TaRhP (Pnma): calculated and measured properties

Band gap: calculated: r²SCAN+D3(BJ)-ATM 0.00 eV; TASK 0.00 eV; HISS 0.00 eV; HSE06 0.00 eV; r2SCAN 0.00 eV; rev-vdW-DF2 0.00 eV; optB86b-vdW 0.00 eV; PBEsol 0.00 eV; r²SCAN+rVV10 0.00 eV; vdW-DF2 0.00 eV; r²SCAN+SOC 0.00 eV | lab: 0 eV (C37 (Co2Si type), a metal, no gap)